{"compound": "clean monoclinic HfO2(-111) surface", "system": "surface O atom (bonded to 2 Hf; level with the surface's top heavy atom; one of 3 alike)", "method": "HSE06 ΔSCF on r²SCAN+rVV10 geometries", "remark": "its lab check passed, but had no case like this", "vacuum-referenced O 1s core-level binding energy calibrated against one experimental peak [eV]": 534.31, "O 1s BE shift from the substrate signal [eV]": -1.18}
{"compound": "(0001)-oriented α-Al2O3 with its surface hydroxylated to 15.3 bridging OH per nm²", "system": "surface O atom (bonded to 2 Al, and to Al of the adsorbate; accepting an H bond from O; level with the adsorbate-free surface's top heavy atom) beside the adsorbed product of the step O-H* + AlMe2(OiPr) → O-AlMe(OiPr)* + CH4, coverage 0.73 per nm²", "method": "PBEsol ΔSCF on r²SCAN+rVV10 geometries", "remark": "its lab check passed, but had no case like this; the product may have lower forms", "O 1s XPS binding energy referred to the vacuum level of the surface before adsorption and calibrated to a single measured peak [eV]": 533.99, "O 1s BE shift from the substrate signal [eV]": -0.35}
{"compound": "bare β-Ga2O3(010)", "system": "surface O atom (bonded to 4 Ga; 1.6 Å below the adsorbate-free surface's top heavy atom) beside reacted EtSH (split into C2H5S (on Ga) and H (on O)), coverage 0.73 per nm²", "method": "HSE06 ΔSCF on r²SCAN+rVV10 geometries", "remark": "its lab check passed, but had no case like this; the surface is metastable, as it has a lower form; other products may be lower", "O 1s XPS binding energy referred to the vacuum level of the surface before adsorption and calibrated to a single measured peak [eV]": 536.80, "O 1s BE shift from the substrate signal [eV]": 0.51}
{"compound": "monoclinic HfO2(010) between TiN(001) electrodes with 3.7 more O per nm²", "system": "O atom (bonded to 3 Hf at 2.00 to 2.13 Å; 2.8 Å from the defect's centre; 4.2 Å into the monoclinic HfO2(010) from the electrode's outer plane) at F on O's site (2.0 Å into the monoclinic HfO2(010) from the electrode's outer plane) in a stack", "method": "LAK ΔSCF on r²SCAN geometries", "remark": "atoms' shifts narrowly missed their lab check; one small model of the interface; the oxide's binding energies are probably too high", "O 1s binding energy relative to the Fermi level, calibrated to one measured line [eV]": 530.85}
{"compound": "silanol-terminated SiO2 (α-cristobalite, (101) face) with 4.9 single ≡Si–OH sites per nm²", "system": "O atom (in Cl3H2HfO2Y; bonded to Hf and Y) of the adsorbed product of the step Y-O-H* + HfCl4 → Y-O-HfCl3* + HCl (earlier: YCp3 binds at O-H and loses Cp as CpH, then H2O replaces the grafted group's Cp with OH, releasing CpH (twice)), coverage 0.61 per nm²", "method": "PBEsol ΔSCF on r²SCAN+rVV10 geometries", "remark": "its lab check passed, but had no case like this; one OH had gained or lost an atom beforehand, which the equation doesn't show; the product may have lower forms", "O 1s XPS binding energy referred to the vacuum level of the surface before adsorption and calibrated to a single measured peak [eV]": 536.27, "O 1s BE shift from the substrate signal [eV]": -1.68}
{"compound": "gaseous trimethoxo(pentamethylcyclopentadienyl)titanium (Ti(C5Me5)(OMe)3)", "system": "O atom (bonded to C and Ti; one of 3 alike), isolated molecule", "method": "PBEsol ΔSCF on r²SCAN+rVV10 geometries", "vacuum-referenced O 1s core-level binding energy calibrated against one experimental peak [eV]": 536.34, "shift in O 1s core ionisation energy relative to oxygen attached to 2 H in H2O gas [eV]": -3.56}
{"compound": "bare C54-TiSi2(001)", "system": "O atom (bonded to H and C, and to Ti of the surface) of intact adsorbed acetylacetone (enol), coverage 0.64 per nm²", "method": "RPBE ΔSCF on r²SCAN+rVV10 geometries", "remark": "its lab check passed, but had no case like this; the thin slab distorts; the surface is metastable, as it has a lower form", "O 1s binding energy (referenced to the Fermi level, calibrated to one measured line) [eV]": 533.19}
{"compound": "bare Al(111)", "system": "O atom (bonded to C, and to Al of the surface; accepting an H bond from O) of intact adsorbed acetylacetone (enol), coverage 0.91 per nm²", "method": "PBEsol ΔSCF on r²SCAN+rVV10 geometries", "remark": "its lab check passed, but had no case like this", "O 1s binding energy (referenced to the Fermi level, calibrated to one measured line) [eV]": 531.57}